compound; space group; case; theory; result
Nb2Mn3Ni; P63/mmc; u: 5.7, j: 1.1, double counting: fixed, bands: r2scan, kelvin: 600; r2SCAN+DMFT at 600 K with U = 5.7 eV, J = 1.1 eV and a fixed double counting; "resistivity change with the assumed scattering rate scaled by 0.1 2 %; DMFT power factor in the paramagnetic state at 600 K 0.0 μW/(cm K²); electronic thermal conductivity κe in the paramagnetic state at 600 K from DMFT 11.4 W/m·K"
A15 Ta3Sn; -; -; r2SCAN; "density 14.82 g cm⁻³; formation energy with respect to competing phases 0 meV/atom; cohesive energy of the solid 6.87 eV per atom; D(EF) 1.21 per eV per atom"
MnNiSn; F-43m; -; r2SCAN; ΔHf -0.2 eV per atom
RhAsS; P213, #198; -; DD-r2SCANH with spin-orbit coupling; excess of the smallest direct bandgap over the fundamental bandgap at the DD-r2SCANH level 0.35 eV
La6ZnSi2; P-62m, #189; (10-10) facet; r2SCAN; E_vac − EF 2.4 eV
ScHfRh2; I4/mmm; (112) surface; r2SCAN; E_surf 1.5 J/m2
Ca4Nb2O9; P-3c1; -; r2SCAN; electron band mass 8.80 mₑ
BaCu2O2; I41/amd, #141; -; r2SCAN+rVV10; theoretical EP at the smallest direct gap 0.00 eV
ZrMo7; Im-3m, #229; (310) facet; r2SCAN; E_surf 3.0 J/m2
hexagonal FeInO3; -; -; r2SCAN+U; theoretical band gap 2.0 eV
W2SbAs3O12; Pm, #6; -; r2SCAN; ΔHf -1.7 eV per atom
Nb3Mo2Ru; Cmmm; -; r2SCAN with the coupling to phonons; γ (r2SCAN, with SOC correction if any) 12.15 mJ/(mol K²)